DFT results

BaMnP(100) surface (P4/nmm, #129), 5.7 Å film
functional: HSE03
remark: doubtful: it includes the strain energy of another functional's geometry
surface energy σ: 0.7 J m⁻²

Ca3FeN3(001) surface (Cmcm, #63), 7.4 Å film
functional: PET-OMat-S (machine-learned potential)
surface energy σ: 0.7 J m⁻²

YbAu3(001) surface (Pmmn, #59), 10.4 Å film
functional: MS-PBEl
remark: doubtful: it includes the strain energy of another functional's geometry
surface energy σ: 0.8 J m⁻²

Mg5In2Sn2(001) surface (C2/m, #12), 6.2 Å film
functional: r²SCAN
surface energy σ: 0.6 J m⁻²

KIrF6 (R-3m), (11-20) surface, 3.8 Å film
functional: r2SCAN+SOC
remark: doubtful: it includes the strain energy of another functional's geometry
surface energy σ: 0.1 J m⁻²

AuAg4In (P3m1), (11-20) surface, 4.4 Å film
functional: PET-OMat-S (machine-learned potential)
surface energy σ: 0.7 J m⁻²

Fr2PdBr6(111) surface (Fm-3m, #225), 18.6 Å film
functional: BEEF-vdW
remark: doubtful: it includes the strain energy of another functional's geometry
surface energy σ: 0.1 J m⁻²

Pt2Pd8Bi(100) surface (C2/m, #12), 20.7 Å film
functional: GGA-PBEsol
surface energy σ: 2.2 J m⁻²

Y2SSeH2(11-20) surface (P-3m1, #164), 9.4 Å film
functional: WC
remark: doubtful: it includes the strain energy of another functional's geometry
surface energy σ: 1.2 J m⁻²

Sc4Ir3Ag(11-20) surface (R-3m, #166), 4.6 Å film
functional: GGA-PBEsol
surface energy σ: 1.6 J m⁻²

ordered Cd0.25Hg0.75S0.5Te0.5(11-20) surface (R3m, #160), 10.9 Å film
functional: DFT-LDA
remark: doubtful: it includes the strain energy of another functional's geometry
surface energy σ: 0.2 J m⁻²

ScPtPdIn(110) surface (F-43m, #216), 4.6 Å film
functional: HSE
remark: doubtful: it includes the strain energy of another functional's geometry
surface energy σ: 1.2 J m⁻²

Pd8AuSn2(001) surface (Immm, #71), 6.0 Å film
functional: HSE
remark: doubtful: it includes the strain energy of another functional's geometry
surface energy σ: 1.5 J m⁻²

TiTaMo2 (Cmcm), (001) surface, 4.5 Å film
functional: SevenNet-0 (machine-learned potential)
surface energy σ: 2.2 J m⁻²

ScWO4(010) surface (Cmmm, #65), 3.5 Å film
functional: PET-OMat-S (machine-learned potential)
surface energy σ: 1.0 J m⁻²

SrPd2Ge2(100) surface (I4/mmm, #139), 8.7 Å film
functional: DFT-LDA
remark: doubtful: it includes the strain energy of another functional's geometry
surface energy σ: 1.1 J m⁻²